DFT results

With PBE+D4, we obtain for Al2SeS (#187) a bulk modulus of 35 GPa.
Calculations on KLaSn2O6 (P4/mmm) with MACE-MPA-0+D3(BJ) (machine-learned potential) yield a bulk modulus of 158 GPa.
Calculations on Sr2NbTiO6 (#123) with SevenNet-l3i5 (machine-learned potential) yield a bulk modulus of 163 GPa.
With DFT (PBE), we obtain for TaNbBi2 (Imm2) a bulk modulus of 112 GPa.